First-principles data

Ga2Al3Sb5 [C2]
functional: PET-OMAD-S (machine-learned potential)
elastic Debye temperature θD: 262.1 K

KBr3 [R-3m]
functional: HSE06
ΔEf: -1.01 eV per atom

Mg4SbPN6 [Cm]
functional: PBEsol
calculated energy gap: 2.09 eV

Mg6ZnO7 [I4/mmm], +0.8% (110) biaxial strain
functional: TASK
calculated smallest valence-to-conduction band gap at the same k-point: 5.568 eV

In2TeSeH2 [P-6m2]
functional: HISS
calculated energy gap: 0.00 eV

ScIn2AlN4 [R3m], +1% (0001) biaxial strain
functional: r2SCAN
mean atomic volume: 11.4 Å3/atom

VCoGe [P63/mmc], -2.4% biaxial strain in the (0001) plane
functional: LDA
softest optical mode frequency at q = 0 (negative if unstable): -92.22 cm⁻¹

CuSiPS [R3m]
functional: r2SCAN
CBM effective mass: 0.33 m_e